Computed values

Crystal	Symmetry	System	Theory	Remark	Result
CdSe (cadmium selenide)	Cmcm	-	rev-vdW-DF2	doubtful	N(E) within ~0.2 eV of EF 0.067 states/eV per atom
CrNbC₂	R3̄m	-	GGA-PBE	-	N(E) within ~0.2 eV of EF 0.523 states/eV per atom; average band velocity magnitude at EF 3.725 10⁵ m/s; spin polarization near the Fermi level 29.25 %; maximum spin magnetic moment on a single atom 1.843 μ_B
Nb₂CN	P3̄m1	(0001)-plane biaxial strain: -1%	GGA-PBE	-	N(E) within ~0.2 eV of EF 0.392 states/eV per atom
TaMoN₂	P4/mmm	-	TPSS	-	N(E) within ~0.2 eV of EF 0.549 states/eV per atom
Ta₃TiC₄	Cmmm	-	LAK	-	N(E) within ~0.2 eV of EF 0.298 states/eV per atom
MoReC2Te2	P2/m	on the lattice of MoReC2Se2	LDA	-	N(E) within ~0.2 eV of EF 0.338 states/eV per atom
BaCaFe₂O₆	P4/mmm	antiferromagnetic order between adjacent (001) planes	GGA-PBEsol	doubtful	N(E) within ~0.2 eV of EF 0.253 states/eV per atom
WMoN₂	P3̄m1	biaxially strained by -1.5% in the (0001) plane, cell otherwise fixed	PW91	-	N(E) within ~0.2 eV of EF 0.440 states/eV per atom; average band velocity magnitude at EF 7.381 10⁵ m/s